1. Pb2ZnSnSe2Te2 [P-1]: PBEsol computed E$_g$ 0.00 eV
2. Al$_5$P$_2$As$_3$ [C2, no. 5]: HISS+SOC computed E$_g$ 2.36 eV
3. (110)-oriented MgFeIr$_2$ surface [Fm$\bar{3}$m, no. 225], t$_{film}$ = 8.5 Å: LDA computed E$_g$ 0.00 eV
4. (001)-oriented Mn$_2$Co surface [I4$_1$/amd, no. 141], t$_{film}$ = 5.2 Å: HSE06 (remark: not the ground state) computed E$_g$ 0.00 eV